Simulation summary

## K2Mg2PBi in P4mm
PBEsol results
remark: doubtful
static permittivity: 14.2

## Rb2NaTeH in P4/mmm
PET-OMat-S (machine-learned potential) results
shear modulus (Hill average): 9.87 GPa
Young's modulus (Hill average): 24.42 GPa
elastic constant C11: 34.38 GPa
elastic constant C12: 0.36 GPa
elastic constant C13: 10.71 GPa
elastic constant C33: 27.32 GPa